Crystal	Symmetry	Case	Theory	Calculated minimum direct energy gap [eV]
Cu2CdHfSe4	I-42m	-1% uniaxial strain along [001]	TASK	1.486